Computed values

Formula & System & Theory & Remark & log10 D$_{defect}$ (cm²/s) at 300 °C, ∥ [010] \\
\hline
Si vacancy on the Si-terminated (101) surface of C11b WSi$_{2}$ & bulk-truncated surface, most stable termination & RPBE + transition-state theory with r2SCAN vibrations & the same calculation in r2SCAN missed its lab check on pure metals' adatoms; this ideal face wouldn't be stable in equilibrium & -10.6 \\